Computed values

| formula | symmetry | functional | ΔHf [eV per atom] |
|---|---|---|---|
| protactinium diantimonide | P4/nmm | MACE-MPA-0 (machine-learned potential) | -0.53 |